Calculated properties

At the r²SCAN with HSE06's shift level, amorphous Se$_{0.39}$Ge$_{0.34}$Te$_{0.27}$ (remark: a learned potential made the glass; this method failed a lab check: Tauc gap, between like materials) shows a theoretical band gap energy by the Tauc method of 0.891 eV. At the r2SCAN meta-GGA level, amorphous Si48La21Y18Al13 oxide (remark: a learned potential made the glass) shows a static dielectric constant of 11.6. At the r²SCAN+rVV10 level, amorphous Te-As (40 at.% As, balance Te) (remark: a learned potential made the glass) shows a dens. of 5.371 g/cm³, an E of 19.1 GPa and an energy of formation ΔE$_f$ of 0.116 eV atom⁻¹. At the r2SCAN meta-GGA level, amorphous Se$_{0.48}$As$_{0.35}$Ge$_{0.17}$ (remark: a learned potential made the glass) shows a static dielectric constant of 11.3. According to r²SCAN with HSE06's shift, amorphous Ta$_{0.72}$Zr$_{0.23}$Nb$_{0.05}$O$_{2.38}$ (remark: a learned potential made the glass) has a theoretical band gap energy by the Tauc method of 4.65 eV and a n (λ = 633 nm) of 2.107. According to r2SCAN meta-GGA, amorphous W57Ta43 (remark: a learned potential made the glass) has a dens. of 17.41 g/cm³, a mean coordination of 12.8, an average bond distance of 2.940 Å and an energy of formation ΔE$_f$ of 0.281 eV atom⁻¹. At the r²SCAN with HSE06's shift level, amorphous Nb$_{0.75}$Ti$_{0.25}$O$_{2.38}$ (remark: a learned potential made the glass) shows a theoretical band gap energy by the Tauc method of 4.14 eV and a n (λ = 633 nm) of 2.199. At the r²SCAN with HSE06's shift level, amorphous Hf$_{0.92}$Ti$_{0.08}$O$_x$ (remark: a learned potential made the glass) shows a theoretical band gap energy by the Tauc method of 4.36 eV and a n (λ = 633 nm) of 2.123. According to r2SCAN meta-GGA, amorphous Si57C43 at 2.564 g/cm³ (remark: a learned potential made the glass) has a static dielectric constant of 13.1. According to r²SCAN+rVV10, amorphous Zn49Si30In21 oxide (remark: a learned potential made the glass) has a dens. of 4.845 g/cm³, an E of 86.1 GPa, a ⟨CN_cation⟩ of 4.43, an average bond distance of 1.936 Å and an energy of formation ΔE$_f$ of -2.12 eV atom⁻¹. At the r²SCAN with HSE06's shift level, amorphous silicon barium oxynitride (Ba/(Si+Ba) = 0.07, N/(N+O) = 0.4) (remark: a learned potential made the glass) shows a theoretical band gap energy by the Tauc method of 5.13 eV and a n (λ = 633 nm) of 1.704. According to r²SCAN+rVV10, amorphous silicon strontium zirconium oxynitride (Sr/(Si+Sr+Zr) = 0.3, Zr/(Si+Sr+Zr) = 0.19, N/(N+O) = 0.19) (remark: a learned potential made the glass) has a dens. of 3.757 g/cm³, an E of 87.8 GPa, a ⟨CN_cation⟩ of 5.22, an average bond distance of 2.143 Å and an energy of formation ΔE$_f$ of -2.85 eV atom⁻¹.